DFT results

formula & symmetry & case & theory & remark & result \\
\hline
monoclinic Ga4Ba2Te5Se3 & Pm & - & HSE06 & - & energy of formation -1.05 eV/atom \\
tetragonal Sc2Mg2N2SO & I4/mmm & - & MACE-MPA-0 (machine-learned potential) & doubtful: the cell and its end members may not have kept one structure & energy of mixing from MgScNO and MgScNS in the P4/mmm structure 50.97 meV/atom \\
tetragonal Mg3Ni2Rh & P4/mmm & - & HSE06 & - & energy of formation -0.34 eV/atom \\
orthorhombic InTi3C & Cmmm & fixed Ti3InN cell & r2SCAN & - & density of states within about 0.2 eV of the Fermi level 0.522 states/eV per atom \\
CdZnSn2O6 & R3 & - & r²SCAN+rVV10 & - & energy of formation -1.74 eV/atom \\
tetragonal Ti3GeO8 & P-4m2 & - & PBEsol & - & energy of formation -2.76 eV/atom \\
MnNiPdS6 & P312 & - & r²SCAN+rVV10 & not the ground state & volume 17.8 Å³/atom \\
Zr2SSeTe2 & P3m1 & +0.5% uniaxial strain along [11-20] & vdW-DF-cx & - & density of states within about 0.2 eV of the Fermi level 0.217 states/eV per atom \\